Simulation summary

With r2SCAN+rVV10, we obtain for tetragonal KGaTe₂ (I4/mcm) a net magnetic moment μ of 0.00 Bohr magnetons per atom.

Calculations on monoclinic YSc₂Se₃Cl₃ (P2/c) with r2SCAN+rVV10 yield a net magnetic moment μ of 0.00 Bohr magnetons per atom.

Calculations on Zr3PSBr3 (P3m1) with r2SCAN+rVV10 (remark: the magnetic order is undecided) yield a net magnetic moment μ of 0.13 Bohr magnetons per atom.

Calculations on monoclinic CaHf₃S₆ (C2/m) with DFT (PBEsol) yield a net magnetic moment μ of 0.00 Bohr magnetons per atom.

With r2SCAN+rVV10, we obtain for tetragonal K₂SnBi (P4/mmm) a net magnetic moment μ of 0.00 Bohr magnetons per atom.

Calculations on Y2GeI2 (R-3m) with r2SCAN+rVV10 yield a net magnetic moment μ of 0.00 Bohr magnetons per atom.

With r2SCAN meta-GGA, we obtain for tetragonal Pd₅SnP (P4/mmm) a net magnetic moment μ of 0.00 Bohr magnetons per atom.

Calculations on cubic GeCl₄ (P4̄3m) with rev-vdW-DF2 yield a net magnetic moment μ of 0.00 Bohr magnetons per atom.

With r2SCAN+D4, we obtain for monoclinic Hg₂(OH)Cl (P2₁/m) a net magnetic moment μ of 0.00 Bohr magnetons per atom.

Calculations on orthorhombic NaAlSiTe₄ (I222) with r2SCAN+rVV10 yield a net magnetic moment μ of 0.00 Bohr magnetons per atom.

With vdW-DF-cx, we obtain for tetragonal Ag₃AuBr₄ (P4̄2m) a net magnetic moment μ of 0.00 Bohr magnetons per atom.

With r2SCAN+rVV10, we obtain for ScCuCdP2 (P3m1) a net magnetic moment μ of 0.00 Bohr magnetons per atom.

With DFT (PBEsol), we obtain for collapsed tetragonal CaFe₂As₂ a net magnetic moment μ of 0.00 Bohr magnetons per atom.

With DFT (PBEsol), we obtain for tetragonal V₂Pd (P4/nmm) a net magnetic moment μ of 0.00 Bohr magnetons per atom.

With rev-vdW-DF2, we obtain for rhombohedral In₂Se₂S (R3m) a net magnetic moment μ of 0.00 Bohr magnetons per atom.

Calculations on tetragonal K₂MgCl₄ (I4/mmm) with r2SCAN meta-GGA yield a net magnetic moment μ of 0.00 Bohr magnetons per atom.

Calculations on cubic HgPt₂Te₄ (Fd3̄m) with r2SCAN+rVV10 yield a net magnetic moment μ of 0.00 Bohr magnetons per atom.

Calculations on OsIrAl2 (Fm-3m) with r2SCAN meta-GGA yield a net magnetic moment μ of 0.00 Bohr magnetons per atom.

With r2SCAN meta-GGA, we obtain for monoclinic Ca₂InS₂Br₃ (C2/m) a net magnetic moment μ of 0.00 Bohr magnetons per atom.

Calculations on tetragonal RaCdBiP (P4/nmm) with r2SCAN+rVV10 yield a net magnetic moment μ of 0.00 Bohr magnetons per atom.

With r2SCAN meta-GGA, we obtain for monoclinic Sr₂PdTiO₆ (C2/m) a net magnetic moment μ of 0.00 Bohr magnetons per atom.

Calculations on tetragonal Ca₂YbGa₂H₂ (I4/mmm) with DFT (PBE) yield a net magnetic moment μ of 0.00 Bohr magnetons per atom.

Calculations on 1T-HfTe2 (P-3m1) with r2SCAN+rVV10 yield a net magnetic moment μ of 0.00 Bohr magnetons per atom.

With r2SCAN meta-GGA, we obtain for orthorhombic K₃PtH₆ (Cmmm) a net magnetic moment μ of 0.00 Bohr magnetons per atom.

Calculations on BaPr4Pt5 (Cmcm) with r2SCAN+rVV10 (remark: 4f moments left out) yield a net magnetic moment μ of 0.00 Bohr magnetons per atom.

With r2SCAN meta-GGA, we obtain for SrMn2N2 (P-3m1) a net magnetic moment μ of 0.00 Bohr magnetons per atom.

Calculations on orthorhombic Cs₃AlP₂ (Ibam) with r2SCAN+rVV10 yield a net magnetic moment μ of 0.00 Bohr magnetons per atom.

With r2SCAN+rVV10, we obtain for monoclinic Pb₂SnBr₆ (C2/m) a net magnetic moment μ of 0.00 Bohr magnetons per atom.

With r2SCAN+rVV10, we obtain for tetragonal InBi (I4/mmm) a net magnetic moment μ of 0.00 Bohr magnetons per atom.

Calculations on LaNi3H6 (R-3m) with r2SCAN meta-GGA yield a net magnetic moment μ of 0.00 Bohr magnetons per atom.

Calculations on monoclinic Ba(BrO₃)₂ (Cm) with optB86b-vdW yield a net magnetic moment μ of 0.00 Bohr magnetons per atom.

With r2SCAN meta-GGA, we obtain for double perovskite Ca₂GaTaO₆ a net magnetic moment μ of 0.00 Bohr magnetons per atom.